Simulation summary

Calculations on Cr₃SbSe₆ [R3̄] with r²SCAN+rVV10 yield a formation energy of -0.66 eV/atom.
With DFT (PBEsol), we obtain for tsumoite (BiTe) (wavelength: 250, thickness: 10) a reflectivity R(λ = 250 nm) of 48 %, a −ε′/ε″ (250 nm) of 0.92, a CIELAB lightness of 92, an a* (redness/greenness) of 0.00, a color coordinate b* of 0.00 and a CIELAB chroma C*ab of 0.00.
With DFT (PBEsol), we obtain for Li2IrSn [F-43m] a V/N of 15.0 Å3/atom.
With r²SCAN+rVV10, we obtain for Ba5Sb4 [Cmce] a calculated Kane parameter Ep for the transition across the lowest direct bandgap of 0.01 eV and a calculated absorption onset offset E_onset − Eg of 0.46 eV.
With r²SCAN, at 0 K, by one route, we obtain for LiSbSiO₅ [Cc] a Psp of 5.1 μC cm⁻².
With anisotropic Eliashberg theory in PBEsol, we obtain for LiIr₃ [Imm2] a Tc obtained by solving the anisotropic Eliashberg equations of 0.7 K.
With r2SCAN meta-GGA, we obtain for ThHf₃O₈ [P1] a calculated lowest direct bandgap of 5.06 eV.
With a learned potential, at 300 K with vibrations, on a structure that the potential relaxed and DFT didn't, we obtain for LiPd₂Ga₃ [P3̄m1] a volume at 300 K from a machine-learned potential including vibrational effects of 14.47 Å3/atom.
Calculations on Pb₃CdTe₄ [Pm3̄m] with r²SCAN+rVV10 yield a density ρ of 7.94 g/cc, an energy above the convex hull of competing phases of 57 meV atom⁻¹, a cohesive energy of the solid of 3.02 eV/atom and an electronic density of states at the Fermi level N(EF) of 0.07 per eV per atom.
Calculations on PbBr₂Cl₂ [C2/m] with r²SCAN+rVV10 (remark: without LO-TO splitting) yield an ω_max(Γ) of 260 1/cm.
Calculations on scheelite-type BaWO₄ [I4₁/a] (temperature: 600) with DFT (PBEsol) yield a κL in the highest-conductivity direction (BTE, PBEsol, 600 K) of 1.26 W/mK, a lattice thermal conductivity along the least conductive direction at 600 K (BTE, PBEsol) of 1.15 W/mK, a lattice thermal conductivity anisotropy κ_max/κ_min at 600 K (PBEsol, BTE) of 1.09, a directionally averaged isotopically pure lattice thermal conductivity κ_lat at 600 K from the Boltzmann transport equation with the PBEsol functional of 1.22 W/mK, an average phonon linewidth-to-frequency ratio at 600 K from the Boltzmann transport equation with PBEsol of 6.1 % and a PBEsol BTE phonon MFP at 50% thermal conductivity accumulation at 600 K of 7.3 nm.
Calculations on Ti2CH2 [P-3m1] with r2SCAN meta-GGA yield a TD-DFT optical penetration depth δp at λ = 30.4 nm of 12.2 nm, a TD-DFT optical penetration depth δp at λ = 58.4 nm of 9.2 nm, a TD-DFT reflectivity R at λ = 30.4 nm of 0.97 % and a TD-DFT reflectivity R at λ = 58.4 nm of 21.0 %.
With linear response in PBEsol, we obtain for BaGa₂Ge₂ [I4/mmm] a λe-ph of 0.49.
Calculations on NiP₈ [Cm] with r²SCAN+rVV10 yield a formation energy of -0.10 eV/atom.
Calculations on Li₂CN₂ [I4/mmm] with r²SCAN+D4 yield a formation energy of -0.79 eV/atom.
With DFT (PBEsol), we obtain for ScFe2 [Fd-3m] an electrical resistivity due to phonon scattering at 300 K along the least resistive direction of 20.83 micro-ohm cm, an average phonon-limited current spin polarization of -36 %, an absolute value of the average spin polarisation of the phonon-limited current of 36 % and a maximum spin polarization of the phonon-limited current over all directions of 36 %.
With r²SCAN+rVV10, we obtain for TiTeSe [P3̄m1] a formation energy of -1.07 eV/atom.
Calculations on CsGaSe₂ [C2/c] with r2SCAN meta-GGA yield a V/N of 35.0 Å3/atom.
Calculations on Sc₃ZnC [Pm3̄m] (wavelength: 633, thickness: 10) with r2SCAN meta-GGA yield a mean absorption cross section per unit volume of a small sphere in water at wavelengths from 700 to 1350 nm of 5.7 μm² per μm³ and an average interband ε2 from 800 to 2500 nm of 13.4.
Calculations on NaSbP₂Se₆ [P2₁] with r2SCAN meta-GGA (remark: without LO-TO splitting) yield an ω_max(Γ) of 516 1/cm.
With r²SCAN+rVV10, we obtain for LiCeON [P4/nmm] (non-spin-polarized) a calculated band gap of 1.43 eV.
With r²SCAN+rVV10, we obtain for Rb2BaHgSb2 [Pmc21] a formation energy of -0.74 eV/atom.
Calculations on Hg2ZnBr6 [C222] with r²SCAN+rVV10 yield a calculated band gap of 2.08 eV.
With phonons alone in PBEsol, at 300 K, we obtain for MgPd₂Zn [P4/mmm] an electron mean free path at 300 K of 30.3 nm.